1. CsGdHgTe₃ in Cmcm: r²SCAN+rVV10 electron band mass 0.36 mₑ
2. La₂TiO₅ in Cmcm: HSE06 hybrid DFT theoretical band gap Eg 4.8 eV
3. argyrodite Ag₉GaSe₆ in P2₁3, (110) surface: r²SCAN+rVV10 ionization potential 5.7 eV
4. Cu₂SiSe₃ in Cc: r²SCAN+rVV10 mean atomic volume 20 Å3/atom
5. NdTh₂N₃ in Fddd, (010) surface: r2SCAN meta-GGA work function Φ 2.0 eV
6. SbAsSe3 in Pnma: G0W0 with spin-orbit coupling theoretical band gap Eg 1.0 eV
7. Ni2Te4I in R-3m: r²SCAN+rVV10 theoretical band gap Eg 0.0 eV
8. Pb24NiSn7Te32 in R3m: r²SCAN+rVV10 mass density 7.66 g/cm^3, decomposition energy ΔEd (compound minus competing phases) 26 meV per atom, cohesive energy of the solid 3.28 eV/atom, DOS at EF 0.00 per eV per atom
9. ZrMnSi₂ in Immm, (001) surface: r2SCAN meta-GGA E_surf 2.0 J/m²
10. Sb(N₃)₃ in P1̄, (121) surface: r²SCAN+rVV10 E_surf 0.2 J/m²
11. Sr₄Ge₂O in P2₁/m, (010) surface: r2SCAN meta-GGA adsorption energy of intact N₂ (r²SCAN) -0.90 eV
12. Zn₁₆IrSi₁₅O₄₈ in P1: r2SCAN meta-GGA theoretical band gap Eg 1.2 eV
13. ZrSe₃ in P2₁/m: HSE06 hybrid DFT theoretical Eg^dir 0.99 eV
14. MnAlSi in I4mm: r2SCAN meta-GGA mass density 5.13 g/cm^3, cohesive energy of the solid 4.12 eV/atom
15. In₂Te in P3̄m1, H interstitial: r²SCAN+rVV10 H binding energy (one added atom) -0.83 eV, relaxation volume of one H interstitial 10.3 Å3, change in the cell's net magnetic moment due to a single hydrogen interstitial 0.00 μB
16. Ga2SiS in P-4m2: HSE06 hybrid DFT total magnetic moment per atom 0.0 μB/atom